Calculated properties

Calculations on HBr on the bare p(2×2)-reconstructed Si(100) surface with buckled dimers (coverage 0.85 per nm², reacted: split into Br (on Si) and H (on Si), 1 Br-H bond opened) with r2SCAN+rVV10 yield a nonlocal correlation contribution to the adsorption energy (dispersion) of -0.12 eV.